Computed values

RPBE ΔSCF on r2SCAN+rVV10 geometries predicts that a surface Ta atom (bonded to 5 N, and to N of the adsorbate; 0.6 Å below the adsorbate-free surface's top heavy atom) beside intact adsorbed SiMe3(NMe2) on clean (100) facet of the cubic polymorph of TaN (distorted structure) (adsorbate coverage of 0.65 per nm²) (remark: its lab check passed, but had no case like this; the thin slab distorts; the surface is metastable, as it has a lower form; the slab is probably too thin, so it may be 0.4 eV off; its calibration, in a metal, may not carry over; at best metastable, as a reacted form is lower) has a Ta 4f7/2 core-level binding energy (CLBE, Fermi-level reference, aligned to one measured peak) of 23.89 eV.